DFT results

InSnI3 (space group C2/m) was studied in HSE06, where its volume equals 44 Å³ per atom.
Ga5AlSn (space group P4/mmm) was studied in HSE06, where its density of states within about 0.4 eV of the Fermi level equals 0.334 states/eV per atom.
Within HSE06, C substituting for N (next to 2 Al, 1 Ga and 3 Sc) in monoclinic Sc₂Ga₃AlN₆ (space group C2/m) (1 in 18) is found to have a calculated widest gap near the Fermi level of 2.336 eV and a calculated gap between filled and empty levels of 0.000 eV.
Within r2SCAN, a (010)-oriented surface of orthorhombic Ti₃MoGa₂ (space group Cmmm) (12.9 Å film) is found to have a surface energy of 1.7 J/m².
Within HISS, a (001)-oriented surface of orthorhombic Hf₆MnZn₅ (space group Immm) (13.7 Å film) (remark: doubtful: it includes the strain energy of another functional's geometry) is found to have a surface energy of 2.0 J/m².
Within r2SCAN, a (112̄0)-oriented surface of rhombohedral BaRh₂In (space group R3̄m) (11.5 Å film) is found to have a surface energy of 1.0 J/m².
Within PBEsol, Si substituting for P (next to 1 P) in Ba5P4 (space group Cmce) (1 in 16) (remark: doubtful) is found to have a net spin moment of the cell of 0.336 μB and a largest spin moment on one atom of 0.059 μB.
A neutral Si vacancy in hexagonal YAuSi (space group P6₃mc) (24-atom cell) was studied in optB88-vdW, where its density of states within about 0.4 eV of the Fermi level equals 0.473 states/eV per atom.
The (001) surface of Au3Ag2In (space group P2/m) (12.8 Å film) was studied in r2SCAN, where its mean distance to the nearest neighbour equals 2.859 Å, its distance between the film's outermost nuclei equals 11.30 Å and its shortest distance between two atoms equals 2.845 Å.
monoclinic Cd₄ZnS₃Se₂ (space group Cm) was studied in PBEsol, where its bulk modulus equals 60 GPa.
A neutral Nb vacancy (8-fold site) in orthorhombic Ti₄Nb₃Pd (space group Pmmm) (32-atom cell) was studied in r2SCAN, where its density of states within about 0.4 eV of the Fermi level equals 1.264 states/eV per atom.
Within r2SCAN+rVV10, tetragonal CoAgAl₂ (space group I4̄m2) is found to have a volume of 14 Å³ per atom.